Computed values

| crystal | system | theory | remark | CTL standard deviation across sites, (+1/0), relative to E_VBM [eV] | CTL standard deviation across sites, (0/-1), relative to E_VBM [eV] |
|---|---|---|---|---|---|
| a-ZrO2 | Nb incorporated on the Zr site | HSE06 hybrid DFT | this method failed its lab check; a learned potential made the glass | 0.16 | 0.26 |